Calculated properties

| compound | space group | functional | surface formation energy [J m-2] |
|---|---|---|---|
| (110) tetragonal CuAl2PN4 surface | #121 | r²SCAN | 2.36 |